a-SiO2 with OH coverage of 4.1 nm⁻², C atom (in C10H31N5Ta; bonded to 3 H and N; one of 10 alike) of reacted Ta(NMe2)5 (turned into C10H31N5Ta (with H from the slab, on O)), θ = 0.69 nm⁻² by r2SCAN ΔSCF on r2SCAN+rVV10 geometries (remark: not checked against measurements; one small patch, and a learned potential made the glass; the surface is metastable, as it has a lower form; other products may be lower) => core-level C 1s binding-energy shift (relative to C bonded to 3 H and N in gaseous Ta(NMe2)5) 0.01 eV, initial-state part of the C 1s shift (relative to C bonded to 3 H and N in gaseous Ta(NMe2)5) 0.53 eV, final-state (screening) part of the C 1s shift (relative to C bonded to 3 H and N in gaseous Ta(NMe2)5) -0.52 eV